Task: estimate the r²SCAN+rVV10 result for an orthorhombic CuSe2(010)/tetragonal CrO2(110) stack.
Answer: work of separation 0.926 J/m2, shortest interfacial contact distance 1.75 Å and contact potential difference Φ(film) − Φ(substrate) -0.871 eV

Q: What does r²SCAN+rVV10 give for a cubic Ca3SnO(100)/tetragonal Sr4As2O(001) stack?
A: The work of separation is 0.796 J/m2, the shortest interfacial contact distance is 2.35 Å and the interfacial dipole is 0.246 eV.